| Crystal | System | Method | Remark | Total electron-impact ionization cross section at 10 eV [Å²] | Total electron-impact ionization cross section at 12 eV [Å²] | Total electron-impact ionization cross section at 15 eV [Å²] | Total electron-impact ionization cross section at 20 eV [Å²] | Total electron-impact ionization cross section at 30 eV [Å²] | Total electron-impact ionization cross section at 50 eV [Å²] |
|---|---|---|---|---|---|---|---|---|---|
| gaseous Pt(CO)2(OH2) | name: aquadicarbonylplatinum | binary-encounter-Bethe (BEB) theory on Hartree-Fock orbitals with an ωB97M-V threshold | not checked against measurements; Hartree-Fock's electronic state may differ from DFT's | 0.211 | 0.970 | 2.28 | 4.59 | 8.75 | 12.5 |
| gaseous AlCl(OEt) | name: chloro(ethoxo)aluminium | binary-encounter-Bethe (BEB) theory on Hartree-Fock orbitals with an ωB97M-V threshold | not checked against measurements | 0.251 | 0.545 | 1.75 | 4.58 | 8.59 | 11.9 |
| gaseous Ir(CO)3(NO) | name: tricarbonyl(nitrosyl)iridium | binary-encounter-Bethe (BEB) theory on Hartree-Fock orbitals with an ωB97M-V threshold | not checked against measurements; Hartree-Fock's electronic state may differ from DFT's | 0.304 | 0.938 | 2.11 | 4.13 | 8.74 | 13.3 |
| gaseous TiCpBr3 | name: tribromo(cyclopentadienyl)titanium | binary-encounter-Bethe (BEB) theory on Hartree-Fock orbitals with an ωB97M-V threshold | not checked against measurements; Hartree-Fock's electronic state may differ from DFT's | 0.193 | 1.19 | 4.72 | 10.4 | 17.9 | 23.7 |
| gaseous Pt(CO)4 | name: tetracarbonylplatinum | binary-encounter-Bethe (BEB) theory on Hartree-Fock orbitals with an ωB97M-V threshold | not checked against measurements; Hartree-Fock's electronic state may differ from DFT's | 0.299 | 1.02 | 2.17 | 4.31 | 9.16 | 13.9 |
| gaseous SeH(SH) | name: hydrido(sulfanyl)selenium | binary-encounter-Bethe (BEB) theory on Hartree-Fock orbitals with an ωB97M-V threshold | not checked against measurements | 0.0976 | 0.794 | 2.11 | 4.31 | 6.88 | 8.54 |
| gaseous NEtMe2 | name: ethyldimethylamine | binary-encounter-Bethe (BEB) theory on Hartree-Fock orbitals with an ωB97M-V threshold | not checked against measurements | 0.279 | 0.611 | 1.48 | 4.24 | 8.62 | 12.4 |
| gaseous Hf(GeH3)Cl3 | name: trichloro(germyl)hafnium | binary-encounter-Bethe (BEB) theory on Hartree-Fock orbitals with an ωB97M-V threshold | not checked against measurements; Hartree-Fock's electronic state may differ from DFT's | 0.0525 | 0.449 | 2.16 | 6.64 | 12.3 | 16.3 |